Computed values

Formula  System  Method  Remark  Initial-state Si 2p core-level binding-energy shift relative to the perfect crystal, averaged over 3 atoms 2.3 Å from the defect center [eV]  Initial-state Si 2p core-level binding-energy shift relative to the perfect crystal, averaged over 3 atoms 3.2 Å from the defect center [eV]
4H-silicon carbide  Ti_{Si}-H_{i}, 4H structure, charge state -1, at the silicon site coordinated by 4 carbon atoms at 1.88 to 1.89 Å  r²SCAN  such values missed their lab check; the frozen core may make Si's shifts 10 to 20% too large  -0.40  -0.37